bare cubic TaN(100), distorted, N atom (in C2H6N; bonded to 2 C, and to Ta of the surface) of reacted Sn(NMe2)4 (split into C6H18N3Sn (on Ta) and C2H6N (on Ta)), coverage 0.65 per nm² / PBEsol ΔSCF on r2SCAN+rVV10 geometries (remark: not checked against measurements; the thin slab distorts; the surface is metastable, as it has a lower form; the slab is probably too thin, so it may be 0.4 eV off; other products may be lower) / Fermi-referenced nitrogen 1s binding energy plus the adsorbate-free surface's work function, minus the 1s binding energy of nitrogen bonded to 2 C and Sn in gaseous Sn(NMe2)4 -1.72 eV
wurtzite AlN (P63mc), Fe on Al's site, charge 0, spin 5/2, about C3v symmetry, nucleus: Al with 4 N at 1.88 to 1.90 Å, 3.09 Å from the atom with the most spin, mean of 3 alike / DD-PBE0 on HSE06 geometries (remark: the isotropic part lacks core polarization) / ²⁷Al isotropic hyperfine coupling constant 1.73 MHz / axial part b of the aluminum-27 hyperfine interaction (A∥ = A_iso + 2b) 0.69 MHz
baddeleyite-type HfO₂, Ca(Hf)-N(O), charge +2, spin 1/2, on the O site with 3 Hf at a mean 2.08 Å, about C1 symmetry, nucleus: O with 3 Hf at 2.13 to 2.20 Å and 1 Ca at 2.32 Å, 2.68 Å from the atom with the most spin / r2SCAN on HSE06 geometries (remark: in a test radical the isotropic part was over 25% off the all-electron value) / isotropic part of the ¹⁷O hyperfine tensor -4.29 MHz / ¹⁷O anisotropic hfi parameter (A∥ − a)/2 -3.59 MHz
α-cristobalite SiO2(101) with 4.9 single silanols per nm², band of the torsion of CH3 bonded to N (mixed with the skeletal bend at Hf bonded to three N and two O; skeletal bend at N bonded to two C and Hf; one mode per cell) at the reacting site after the step O-H* + HfCp(NMe2)3 → O-Hf(NMe2)3* + CpH, 1.6 nm² cell / r2SCAN+rVV10 (remark: the product may have lower forms; less sure, as it couples to atoms that were held) / contribution of the assigned motion to the band 31 %
GaAs(110) fully terminated with OH on the top Ga atoms and H on the top As atoms, one per atom, recoil ejection of OH from the surface, single trajectory, recoil energy 4.743 eV, whole OH group kicked along the outward surface normal, 1 O–Ga bond to the surface, group's O atom 0.49 Å below the topmost atom, 1.35 nm² cell, 0 K / r2SCAN molecular dynamics / max. OH restoring force 2.86 eV/Å / Δz(OH) at peak force 0.53 Å / polar emission angle of OH on clearing the surface 34 deg / tangential translational energy of the OH fragment as it breaks free of the surface 0.17 eV / internal kinetic energy of OH at the moment of escape 0.01 eV / lattice kinetic energy as the departing OH clears the slab 0.12 eV
[Ti(C₅H₇O₂)₂(H₂O)₂]2+ in water, octahedral, singlet, ligand bound by 4 carbonyl O; ligand, in any protonation state: acetylacetonate / ωB97M-V/SMD//B3LYP-D4 with 12 explicit outer waters / net IAO charge on the outer-sphere waters 0.47 e
zinc blende Ge₀.₅Si₀.₅, Mg(Si), ordered structure, neutral charge state, 2 unpaired electrons, defect concentration 1×10²⁰ cm⁻³ / PBEsol (partly with r2SCAN force constants) + T-matrix and Boltzmann transport (remark: the same calculation in r2SCAN missed its lab check; leaves out scattering by the defect's spin or reorientation; the change in the bonds probably reaches beyond the atoms calculated; rough, as its electronic state depends on the k-points; the real, disordered material conducts heat much less well) / average phonon-defect scattering rate at 0.5 THz due to force-constant changes only 0.077 ns⁻¹ / average phonon-defect scattering rate at 1 THz due to force-constant changes only 1.5 ns⁻¹ / average phonon-defect scattering rate at 1.5 THz due to force-constant changes only 17 ns⁻¹ / average phonon-defect scattering rate at 2 THz due to force-constant changes only 140 ns⁻¹ / average phonon-defect scattering rate at 3 THz due to force-constant changes only 87 ns⁻¹ / average phonon-defect scattering rate at 4 THz due to force-constant changes only 87 ns⁻¹
reaction MoCl₅* + Al* → MoCl₄* + AlCl* on Mo(110) precovered with 14.3 Al per nm², supercell area of 1.12 nm² / harmonic transition-state theory on optB88-vdW//rev-vdW-DF2 (remark: the same calculation in rev-vdW-DF2 missed its lab check on clean surfaces' barriers; it may split as it lands; a lower path, on which other bonds change too, may exist; may be too fast, as any rise to the separated fragments isn't counted) / log10 of the site-normalized forward rate constant in s⁻¹ at unit coverages, 200 °C 5.8 / log10 of the site-normalized forward rate constant in s⁻¹ at unit coverages, 300 °C 7.2 / log10 of the site-normalized forward rate constant in s⁻¹ at unit coverages, 400 °C 8.1
short-circuited RuAl(110)/Hf₀.₅Zr₀.₅O₂(001)/RuAl(110) capacitor with a ferroelectric Pca2_1 film, 8 cation planes thick, ordered alloy, CsCl-type RuAl strained to fit the film, abrupt single-domain model, polarization counted from cubic fluorite, with 1/2 H added for each outermost cation at its top interface, at the bottom electrode / spin-polarized r2SCAN+rVV10 on geometries relaxed without spin (remark: the same calculation in r2SCAN+rVV10 missed its lab check; includes any change in the interface's bonding) / ferroelectric modulation of the electron barrier height (polarisation away from minus towards the electrode) -0.06 eV
alpha-Al₂O₃ (R3̄c), Ir(Al), charge -3, spin 1/2, about C1 symmetry, nucleus: O with 4 Al at 1.79 to 2.08 Å, 2.84 Å from the atom with the most spin / HSE06 hybrid DFT (remark: this charge is never the stable one) / isotropic part of the ¹⁷O hyperfine tensor -8.37 MHz / ¹⁷O anisotropic hfi parameter (A∥ − a)/2 -2.15 MHz / CQ(¹⁷O) 2.87 MHz / η 0.69 / net unpaired spin inside the atomic Voronoi polyhedron 0.010 electrons / atomic s spin population ρs (PAW sphere) 0.001 electrons
atomic O coadsorbed with 9.1 preadsorbed CO per nm² on Ir(211), supercell area of 1.09 nm² / rev-vdW-DF2 / shortest interfacial O–Ir bond, adsorbate O to surface Ir 1.92 Å
non-crystalline In–Ga–Zn oxide with [In]:[Ga]:[Zn] = 3:2:1, O atom (neighbours Ga at 1.79 Å (which has 4 O), Zn at 2.01 Å (5 O), In at 2.06 Å (5 O)), defect-free, melt-quenched sample 6, broadened by 1 eV, energy scale aligned to the experimental peak of ZnO / r2SCAN with half a core hole (remark: such values missed their lab check; a learned potential made the glass) / X-ray absorption onset E_onset at the O K edge (0.25 Mb criterion) 531.94 eV / absorption-weighted mean photon energy ⟨E⟩ at the O K edge from 528 to 548 eV 538.94 eV / position of the 1st of 3 absorption peaks at the O K edge 534.4 eV / absorption peak position E_peak at the O K edge (peak 2 of 3) 537.2 eV / photon energy at the 3rd of 3 O K-edge absorption maxima 545.6 eV
protonolysis channel of the gas-phase ZrF₄ + HN(CH₃)₂ reaction leading to Zr(N(CH₃)₂)F₃ + HF / transition-state theory with Eckart tunneling on PW6B95-D3(BJ)//ωB97X-D3(BJ) (remark: the same calculation in ωB97M-V missed its lab check on rates) / log₁₀[k∞(100 °C)/(cm³ molec⁻¹ s⁻¹)] -24.1 / log₁₀[k∞(200 °C)/(cm³ molec⁻¹ s⁻¹)] -21.7 / log₁₀[k∞(300 °C)/(cm³ molec⁻¹ s⁻¹)] -20.1 / log₁₀[k∞(400 °C)/(cm³ molec⁻¹ s⁻¹)] -19.0
surface reaction AlH(CH₃)₂* → Al(CH₃)₂* + H* over η2-CuAl(001) (Al/Cu termination, b < c < a setting) / r2SCAN+rVV10//rev-vdW-DF2 (remark: this method puts whole depositions too far uphill) / energy of reaction with all species adsorbed separately 0.39 eV
amorphous Ga2O3, O atom (bonded to 3 Ga at 1.82 to 1.89 Å), defect-free, quenched sample 7 / r2SCAN meta-GGA (remark: such values missed their lab check; a learned potential made the glass) / ¹⁷O quadrupole coupling C_Q (eQV_zz/h) 5.46 MHz / quadrupole asymmetry parameter η 0.25
gaseous Mo(iPrCp)2, name: bis(isopropylcyclopentadienyl)molybdenum / binary-encounter-Bethe (BEB) theory on G0W0 levels//ωB97X-D3(BJ) (remark: not checked against measurements) / electron collisional ionisation rate coefficient in a Maxwellian plasma with kT_e = 2 eV 4e-15 m³/s / electron collisional ionisation rate coefficient in a Maxwellian plasma with kT_e = 3 eV 2e-14 m³/s / electron collisional ionisation rate coefficient in a Maxwellian plasma with kT_e = 5 eV 9.3e-14 m³/s / electron collisional ionisation rate coefficient in a Maxwellian plasma with kT_e = 10 eV 4e-13 m³/s